First-principles data

compound  symmetry  system  method  shortest H–Y bond length at the defect (80-site supercell, single k-point) [Å]  average distance between the defect F and its 2 neighbouring Y atoms in a supercell of 80 lattice sites sampled at a single k-point [Å]
cubic yttria  Ia-3  $\mathrm{F_{O}}$–$\mathrm{H_{i}}$, q = 0, point group C1  PBEsol at r2SCAN's lattice  2.185  2.370